Calculated properties

Task: estimate the r²SCAN result for a RuB2 contact on InP(110).
Answer: areal energy density of the interface 1.03 J/m^2

Q: What does r²SCAN give for a Sc3Si5 contact on CdSe(000-1)?
A: The areal energy density of the interface is -0.51 J/m^2.

Task: estimate the r²SCAN result for a TiGe2 contact on GaAs(100).
Answer: areal energy density of the interface 0.86 J/m^2

Q: What does r²SCAN give for a CaMg2 contact on AlGaN2(10-10)?
A: The areal energy density of the interface is 0.22 J/m^2.

Q: What does r²SCAN give for a TaGe2 contact on AlGaAs2(001)?
A: The areal energy density of the interface is 1.21 J/m^2.

Q: What does r²SCAN give for a W2B contact on 6H-SiC(000-1)?
A: The areal energy density of the interface is 2.85 J/m^2.

Q: What does r²SCAN give for a VRh3 contact on 6H-SiC(0001)?
A: The areal energy density of the interface is 0.62 J/m^2.

Task: estimate the r²SCAN result for a WRh3 contact on ZnO(0001).
Answer: areal energy density of the interface 2.00 J/m^2